When the reaction O-AlEt2* + H2O2 → O-AlEt(OOH)* + C2H6 (co-reactant's ligand exchange; following O-H* + AlEt3 → O-AlEt2* + C2H6; the grafted Al is bonded to one O and one OH of the surface) on α-cristobalite SiO<sub>2</sub>(101) surface with 4.9 single silanol groups/nm² (1.63 nm² cell) is calculated with HSE06-D3(BJ)//r2SCAN+rVV10 with a CCSD(T) cluster correction (remark: r2SCAN+rVV10 missed its lab check on barriers), the forward barrier from the adsorbed state is 0.98 eV, the barrier height measured from the separated reactants is 0.13 eV and the transition-state energy relative to the adsorbed products is 1.43 eV.
We ran HSE06-D3(BJ)//r2SCAN+rVV10 on the etch step (*Ge)3GeH + N2O(g) → (*Ge)2GeH-O-*Ge + N2(g) (N2O inserting O into the Ge-Ge back bond) on H-covered Ge(111) with one adatom bound to each topmost Ge (1.25 nm² cell) (remark: r2SCAN+rVV10 missed its lab check on barriers; a lower path may exist) and found that its forward barrier from the adsorbed state is 2.48 eV, its energy of the transition state with respect to the infinitely separated reactants is 2.32 eV, its transition-state energy relative to the adsorbed products is 4.55 eV and its overall energy barrier (largest increase from any state to a subsequent one, including desorption) is 2.48 eV.
When the etch step (*N)3Si(OH) + H2O(g) + H2O(g) → (*N)2Si(OH)2 + *NH + H2O(g) (H2O breaking the Si-N back bond, with a second H2O as the proton's relay) on Si<sub>3</sub>N<sub>4</sub> (amorphous, surface NH<sub>2</sub>: 4.3 nm⁻², surface NH: 4.3 nm⁻²) (at the Si that starts bonded to O at 1.65, N at 1.73, N at 1.78 and N at 1.79 Å, whose 1.78 Å bond breaks, 1.16 nm² cell) is calculated with RPBE//r2SCAN+rVV10 (remark: r2SCAN+rVV10 missed its lab check on barriers; a higher saddle may lie on the way; its edge-sharing tetrahedra may be unusually reactive; one patch of a glass that a learned potential made; one site of one small amorphous model; the surface is metastable, as it has a lower form), the forward barrier from the adsorbed state is 1.93 eV, the energy of the transition state with respect to the infinitely separated reactants is 1.22 eV and the transition-state energy relative to the adsorbed products is 0.77 eV.
When the reaction OH* + EtOH → OEt* + H2O (surface group's replacement) on hydroxylated In<sub>2</sub>O<sub>3</sub> (bixbyite) (111), 3.4 bridging OH/nm^2 (1.78 nm² cell) is calculated with RPBE//r2SCAN+rVV10 (remark: not checked against measurements; the barrier may be largely the molecule's release from another site), the E<sub>a</sub> (relative to the adsorbed state) is 0.53 eV, the E<sub>TS</sub> − E(separated reactants) is 0.17 eV, the E<sub>a</sub>,rev (largest minimum-to-saddle rise) is 0.36 eV and the overall energy barrier including desorption (largest rise from any state to a later one) is 0.58 eV.
We ran ωB97M-V//r2SCAN+rVV10 on the reaction O-H* + GaMe2(OiPr) → O-GaMe(OiPr)* + CH4 (first ligand exchange) on hydroxylated β-Ga<sub>2</sub>O<sub>3</sub>(010) with 5.8 terminal and 5.8 bridging OH/nm² (1.37 nm² cell) (remark: r2SCAN+rVV10 missed its lab check on barriers; a higher saddle may lie on the way; other bonds change too) and found that its E<sub>a</sub> (relative to the adsorbed state) is 1.44 eV, its E<sub>TS</sub> − E(separated reactants) is -0.60 eV, its barrier for the back reaction of the adsorbed products is 2.02 eV and its overall energy barrier including desorption (largest rise from any state to a later one) is 1.44 eV.
When the reaction I* + H* → HI(g) (recombinative desorption) at the two atoms of one dimer (Si-I and Si-H) on otherwise saturated Cl/Si(001)-(2×1) surface (2.36 nm² cell) is calculated with HSE06-D3(BJ)//r2SCAN+rVV10 (remark: r2SCAN+rVV10 missed its lab check on barriers; the saddle may be that of another motion), the E<sub>a</sub> is 2.40 eV, the transition-state energy relative to the adsorbed products is 0.10 eV and the overall energy barrier including desorption (largest rise from any state to a subsequent one) is 3.19 eV.
We ran rev-vdW-DF2//r2SCAN+rVV10 on the reaction OH* + MeSO3H → O3SMe* + H2O (surface group's replacement) on anatase TiO<sub>2</sub>(001) with a terminal hydroxyl coverage of 4.7 OH/nm² (1.28 nm² cell) (remark: not checked against measurements; a higher saddle may lie on the way; the saddle covers only a later part of the step) and found that its barrier height with respect to the start of the path is 0.20 eV, its E<sub>TS</sub> − E(separated reactants) is -0.95 eV and its overall energy barrier including desorption (largest rise from any state to a later one) is 0.78 eV.
We ran RPBE//r2SCAN+rVV10 on the reaction Cl* + H* → HCl(g) (recombinative desorption) at two bonded surface atoms (Al-Cl and N-H) on (11-20) surface of AlN, otherwise clean (1.07 nm² cell) (remark: r2SCAN+rVV10 missed its lab check on barriers; a lower path may exist; no saddle was found) and found that its E<sub>a</sub> is 2.03 eV.
When the reaction O-H* + O-SiH(NMe2)2* → (O)2SiH(NMe2)* + HNMe2 (later ligand exchange; following O-H* + SiH(NMe2)3 → O-SiH(NMe2)2* + HNMe2; the grafted Si is bonded to one O of the surface) on hydroxylated (0001) surface of α-Al<sub>2</sub>O<sub>3</sub> with a bridging OH density of 15.3 nm⁻² (1.37 nm² cell) is calculated with RPBE//r2SCAN+rVV10 (remark: r2SCAN+rVV10 missed its lab check on barriers; a higher saddle may lie on the way; a lower path may exist), the E<sub>a</sub> is 0.97 eV.
We ran HSE06-D3(BJ)//r2SCAN+rVV10 on the reaction SiH3* → SiH2* + H* (decomposition of an adsorbed fragment; the group's H moves to a surface As atom that is three or more bonds from its site, and its Si atom bonds to a surface Ga atom that is two bonds from its site) at a threefold atom at the trench's edge and the dimer atom that it bears (Ga-SiH3 and As-H) on otherwise clean GaAs(001)-β2(2×4) (2.55 nm² cell) (remark: r2SCAN+rVV10 missed its lab check on barriers) and found that its E<sub>a</sub> is 1.79 eV and its ΔE‡_rev is 0.92 eV.
When the ligand transfer F* + CCl4 → Cl* + CFCl3, which hands Cl to a top Sc atom (originally bonded to 5 F) on ScF3(100) at its fivefold site (1.62 nm² cell) is calculated with HSE06-D3(BJ)//r2SCAN+rVV10 (remark: r2SCAN+rVV10 missed its lab check on barriers; the saddle may be that of another motion), the activation energy E<sub>a</sub>, referenced to the adsorbed state is 0.91 eV, the E<sub>TS</sub> − E<sub>separated</sub> reactants is 0.26 eV, the E<sub>TS</sub> − E<sub>products</sub>(ads) is 0.61 eV and the overall barrier including desorption (largest rise from any state to a later one) is 0.91 eV.
We ran RPBE//r2SCAN+rVV10 on the etch step F2(g) → F (on a further Si) + F (on the site's neighbour Ge and a further Ge), with the surface's Ge-Ge parted (the first reaction of F2 near the Si-Ge back bond of (*Ge)2(*GeF)SiF) on Si<sub>0.5</sub>Ge<sub>0.5</sub>(100)-(2×1):F (one F per dimer atom) (at a site with one Si that starts bonded to F at 1.59, Ge at 2.38, Ge at 2.39 and Ge at 2.46 Å, 1.22 nm² cell) (remark: r2SCAN+rVV10 missed its lab check on barriers; another bond may react more easily; one random arrangement of the alloy) and found that its forward barrier from the adsorbed state is 0.08 eV, its energy of the transition state with respect to the infinitely separated reactants is 0.33 eV, its backward activation energy E<sub>a</sub>,b is 4.83 eV and its overall energy barrier (largest rise from any state to a later one) is 0.33 eV.